{"formula": "Ba2FeSnO6", "sg": "P4/mmm, tetragonal", "case": "-2.25% uniaxial strain along [001], other dimensions held", "xc": "PBE", "remark": "doubtful", "DOS near EF (about ±0.2 eV) [states/eV per atom]": 0.091, "DOS spin polarization near EF [%]": 13.72}
{"formula": "LuYSc2O6", "sg": "R32, rhombohedral", "xc": "r2SCAN", "calculated direct band gap [eV]": 4.202}
{"formula": "ordered Mg0.5Zn0.5O", "sg": "P4/mmm, tetragonal", "case": "-1% uniaxial strain along [100]", "xc": "rigid-ion Morse (force field)", "atomic volume [Å^3/atom]": 9}
{"formula": "ordered Ge0.5Si0.5O2", "sg": "P21, monoclinic", "case": "-1% biaxial strain in the (001) plane", "xc": "PBEsol", "atomic volume [Å^3/atom]": 14}
{"formula": "Pb3CdSSe3", "sg": "R3m, rhombohedral", "case": "-1% biaxial strain in the (0001) plane", "xc": "PET-OMAD-S (machine-learned potential)", "strain energy [meV atom⁻¹]": 1.015, "⟨σ∥⟩ (tension positive) [GPa]": -0.621}
{"formula": "BaSrTiPbO6", "sg": "Pmm2, orthorhombic", "case": "+0.8% biaxial strain in the (001) plane", "xc": "r2SCAN", "lattice parameter a [angstrom]": 5.785, "b [angstrom]": 5.820, "cell length c [angstrom]": 4.221, "density ρ [g/cc]": 6.731, "mean distance to the closest neighbouring atom [angstrom]": 2.118, "smallest first-neighbour distance of barium [angstrom]": 2.859}
{"formula": "ordered Ga0.375Al0.625N", "sg": "Pm, monoclinic", "xc": "PBE", "remark": "doubtful: it includes the strain energy of another functional's geometry", "ΔHf [eV atom⁻¹]": -1.0}
{"formula": "Ge2SbScS5", "sg": "P3m1, trigonal", "xc": "MACE-MPA-0 (machine-learned potential)", "remark": "doubtful: it includes the strain energy of another functional's geometry", "ΔHf [eV atom⁻¹]": -0.6}